When Pd33Se4 (P4/mmm) is calculated with r2SCAN+rVV10, the shear modulus is 40 GPa and the Young modulus is 113 GPa. When MoN8Ti7 (Immm) is calculated with DFT-r2SCAN, the shear modulus is 188 GPa and the Young modulus is 466 GPa. We ran DFT-r2SCAN on LiCu6O8 (Fm-3m) and found that its shear modulus is 38 GPa and its Young modulus is 105 GPa. When AsB4P3 (I-42m) is calculated with r2SCAN+rVV10, the shear modulus is 164 GPa and the Young modulus is 370 GPa. We ran r2SCAN+rVV10 on As5Ga2Ru3 (I-43m) and found that its shear modulus is 102 GPa and its Young modulus is 253 GPa. We ran DFT-r2SCAN on hcp nickel and found that its shear modulus is 93 GPa and its Young modulus is 243 GPa. When Ni (Fm-3m) is measured, the shear modulus is 80 GPa and the Young's modulus is 207 GPa. When Al6Ca2O11 (Pnnm) is calculated with DFT-r2SCAN, the shear modulus is 65 GPa and the Young modulus is 163 GPa. We ran r2SCAN+rVV10 on Cd4ZnBe3S8 (P-4) and found that its shear modulus is 32 GPa and its Young modulus is 83 GPa. When CaPtSc6I12 (R-3) is calculated with r2SCAN+rVV10, the shear modulus is 16 GPa and the Young modulus is 40 GPa. We ran DFT-r2SCAN on CoSi3Zr3 (Cmcm) and found that its shear modulus is 115 GPa and its Young modulus is 281 GPa. We ran DFT-r2SCAN on CuGePt14 (P2/m) and found that its shear modulus is 51 GPa and its Young modulus is 144 GPa. We ran DFT-r2SCAN on Al2CaCu3 (P6/mmm) and found that its shear modulus is 54 GPa and its Young modulus is 136 GPa.